Calculated properties

Calculations on the reaction Ir(cod)(Cp)* → Ir(cyclo[CCHCHCHCH])(cod)* + H* on Ir(111) precovered with 5.6 CO per nm² (1.61 nm² cell, cod: 1,5-cyclooctadiene) with RPBE//rev-vdW-DF2 (remark: the barrier may be too low, as DFT didn't follow the whole path; the reactant is unbound in this method, so this means little) yield an Ea from the adsorbed reactant of 0.39 eV.
With RPBE//rev-vdW-DF2, we obtain for CH3OH* → CH3O* + H* on Mo(321) precovered with 1.2 C6H6/nm² (surface cell area 1.67 nm²) an Ea from the adsorbed reactant of 0.49 eV and a reverse activation barrier from the separately adsorbed products of 2.21 eV.